Simulation summary

Compound; System; Functional; Remark; Reactant adsorption energy (negative if bound) [eV]; Reaction energy from separated reactants to product [eV]
a-SiO₂ with a free-OH surface coverage of 1.4 groups/nm²; "etch step (*O)2Si(OH)2 + H2O(g) → (*O)Si(OH)3 + *OH (H2O breaking the Si-O back bond; once the site has reacted with 1 H2O), Si site, reactant r(Si-O) = 1.61, 1.62, 1.63, 1.63 Å, rupture of the 1.63 Å bond, A_cell = 1.45 nm²"; HSE06-D3(BJ)//r2SCAN+rVV10 with a CCSD(T) cluster correction; "not checked against measurements; one patch of a glass that a learned potential made; one site of one small amorphous model; the surface is metastable, as it has a lower form"; -0.57; -0.15